harmonic transition-state theory on rev-vdW-DF2 run on the reaction SiH4* → SiH3* + H* on Ru(0001) precovered with 1.3 hfac per nm², 1.59 nm² cell, hfac: hexafluoroacetylacetonate (remark: this method missed its lab check on clean surfaces' barriers; no saddle, as the path falls straight to the products; may be too fast, as any rise to the separated fragments isn't counted; a reactant or product has no intact minimum) finished: base-10 logarithm of the per-site reverse rate constant in s⁻¹ at 300 °C and unit coverages = 10.8
harmonic transition-state theory on optB88-vdW//rev-vdW-DF2 run on formation of C* and O* from surface-bound CO on the (110) facet of Mo with preadsorbed Cl at an areal density of 8.9 nm⁻², in-plane cell area 1.12 nm² (remark: the same calculation in rev-vdW-DF2 missed its lab check on clean surfaces' barriers; the surface itself rearranges; the layer rearranges into a higher form than its reference, and a lower one may exist; the barrier may be too high, as the path starts above the reactants' lowest state) finished: base-10 logarithm of the per-site reverse rate constant in s⁻¹ at 300 °C and unit coverages = -11.8
harmonic transition-state theory on r2SCAN+rVV10//rev-vdW-DF2 run on HI* → H* + I* bond scission on Si-terminated TaSi2 (10-12) pre-covered with 7.9 Si nm⁻², in-plane cell area 1.53 nm² (remark: the same calculation in rev-vdW-DF2 missed its lab check on clean surfaces' barriers; the surface itself rearranges) finished: base-10 logarithm of the per-site reverse rate constant in s⁻¹ at 300 °C and unit coverages = 1.7
harmonic transition-state theory on RPBE//rev-vdW-DF2 run on decomposition of the OH adsorbate to H and O adatoms on mixed Si/Ti-terminated Ti5Si3(0001) (remark: the program warned about an electronic state; an adsorbed atom has sunk below the surface) finished: base-10 logarithm of the per-site reverse rate constant in s⁻¹ at 300 °C and unit coverages = -8.7
harmonic transition-state theory on optB88-vdW//rev-vdW-DF2 run on the reaction Ir(cod)(Cp)* + O* → Ir(cyclo[CH2CH2CHCHCH2CHCHCH])(Cp)* + OH* on Ir(100), cod: 1,5-cyclooctadiene (remark: the same calculation in rev-vdW-DF2 missed its lab check on barriers; an adsorbate's ring lies on the surface, and has nearly left its metal) finished: base-10 logarithm of the per-site reverse rate constant in s⁻¹ at 300 °C and unit coverages = -25.3
harmonic transition-state theory on optB88-vdW//rev-vdW-DF2 run on the reaction SiH4* → SiH3* + H* on Co/Si-terminated CoSi(100) precovered with 3.4 CO per nm², 1.17 nm² cell (remark: the same calculation in rev-vdW-DF2 missed its lab check on clean surfaces' barriers) finished: base-10 logarithm of the per-site reverse rate constant in s⁻¹ at 300 °C and unit coverages = 9.8, log10 of the reactive sticking probability at 300 °C, assuming no blocking by the layer = 0.0
harmonic transition-state theory on optB88-vdW//rev-vdW-DF2 run on the reaction SiH3SiHSiH3* → SiH3SiH* + SiH3* on Si-terminated HfSi(210) (axes b < c < a) (remark: the same calculation in rev-vdW-DF2 missed its lab check on barriers; an adsorbate has partly split) finished: base-10 logarithm of the per-site reverse rate constant in s⁻¹ at 300 °C and unit coverages = 7.9
harmonic transition-state theory on RPBE//rev-vdW-DF2 run on reaction Ni(EtCp)* → Ni(cyclo[C(CHCH3)CHCHCHCH])* + H* on Ni/Si-terminated NiSi(010) (axes b < a < c) (remark: a bond is so stretched that an adsorbate may be little more than its pieces; the barrier may be too low, as DFT didn't follow the whole path) finished: base-10 logarithm of the per-site reverse rate constant in s⁻¹ at 300 °C and unit coverages = 5.3
harmonic transition-state theory on r2SCAN+rVV10//rev-vdW-DF2 run on reaction AlH(CH3)2* → AlH(CH3)* + CH3* on Al-terminated γ-TiAl(110) precovered with 17.5 Al per nm², in-plane cell area 1.37 nm² (remark: the same calculation in rev-vdW-DF2 missed its lab check on clean surfaces' barriers; the barrier may be far too high, as the top wasn't joined to the reactant; no saddle, as the path falls straight to the products; the slab's lower magnetic state isn't used) finished: base-10 logarithm of the per-site reverse rate constant in s⁻¹ at 300 °C and unit coverages = 9.1, log10 of the reaction probability per incident gas molecule at 300 °C = 0.0
harmonic transition-state theory on optB88-vdW//rev-vdW-DF2 run on SiH2Cl* → SiHCl* + H* on the Sc/Si-terminated ScSi(010) surface (lattice constants c < a < b) (remark: the same calculation in rev-vdW-DF2 missed its lab check on barriers; a pose with a barely broken bond is lower; the barrier may be far too high, as the top wasn't joined to the reactant; no saddle, as the path falls straight to the products) finished: base-10 logarithm of the per-site reverse rate constant in s⁻¹ at 300 °C and unit coverages = 9.4
harmonic transition-state theory on rev-vdW-DF2 run on the reaction Si2H6* → SiH3SiH2* + H* on Ru/Si-terminated CsCl-type RuSi(110) precovered with 6.2 CO per nm², 0.97 nm² cell (remark: this method missed its lab check on clean surfaces' barriers; the saddle has no imaginary mode on a rigid slab) finished: base-10 logarithm of the per-site reverse rate constant in s⁻¹ at 300 °C and unit coverages = 3.9
harmonic transition-state theory on optB88-vdW//rev-vdW-DF2 run on elementary step CH3CHCH2* → CH2CHCH2* + H* on the Si-precovered (15.3 per nm²) Si-terminated IrSi(011) surface, axes b < a < c, in-plane cell area 1.57 nm² (remark: the same calculation in rev-vdW-DF2 missed its lab check on clean surfaces' barriers; the surface itself rearranges; an adsorbed state may be short-lived; the barrier may be too high, as the path starts above the reactants' lowest state; the layer is metastable) finished: base-10 logarithm of the per-site reverse rate constant in s⁻¹ at 300 °C and unit coverages = -1.4